trigonal La3Sb2Se in P-3m1, No. 164 by DFT-r2SCAN -> resistivity ρ at 300 K 34.5 μΩ cm
InBSb2 in R3m by DFT-r2SCAN -> V/N 25.0 A^3/atom
tetragonal CsRbCd2As2 in P4mm, No. 99 by DFT-PBEsol -> E_form -0.41 eV/atom
tetragonal VFe2Cu in I-4m2, No. 119 by vdW-DF-cx (remark: doubtful) -> magnetic moment 0.70 μ_B/atom
tetragonal Y2ScAg3 in P4/mmm, No. 123 by DFT-PBEsol (remark: without LO-TO splitting) -> top zone-centre optical mode 195 cm⁻¹
cubic BeMg3S4 in P-43m, No. 215 by M06-SX -> calculated energy band gap 4.78 eV
tetragonal Ge2Si in I-4m2, No. 119, +3% shear strain between [001] and [110] by DFT-r2SCAN -> ΔE vs. the undeformed cell 4.482 meV per atom, τ_shear 2.210 GPa
rhombohedral In4AlN5 in R3m, No. 160, -3% uniaxial strain along [1-100] by HISS -> calculated smallest valence-to-conduction band gap at the same k-point 1.688 eV, ΔE vs. the undeformed cell 7.568 meV per atom, uniaxial stress (+ tensile, − compressive) -5.524 GPa
tetragonal NiAu2Zn3 in P4/mmm, No. 123 by DFT-PBEsol -> bulk modulus 151 GPa
tetragonal CsNaCl2 in P4/nmm, No. 129 by DFT (LDA) -> lowest zone-centre optic mode frequency (negative when imaginary) 27.79 cm⁻¹
trigonal Ga3AlN2P2 in P3m1, No. 156 by DFT-PBEsol (remark: doubtful: differences from other cells or methods may come from unequal k-meshes, smearings or other settings) -> lowest zone-centre optic mode frequency (negative when imaginary) 63.61 cm⁻¹
rhombohedral Be3ZnS2Se2 in R3m, No. 160, -3% biaxial strain in the (0001) plane by HSE06+BSE -> n_BSE(589 nm) 2.481
cubic TiNi4Au in F-43m, No. 216 by DFT-r2SCAN -> E_form -0.30 eV/atom
beta-AgMgSb by DFT-PBEsol -> DOS within ~0.4 eV of EF 0.347 states/eV per atom
tetragonal NaAlI4 in I-4, No. 82 by DFT-r2SCAN -> E_form -1.18 eV/atom
rhombohedral In3As2 in R-3m, No. 166 by DFT-PBEsol -> lowest zone-centre optic mode frequency (negative when imaginary) 62.63 cm⁻¹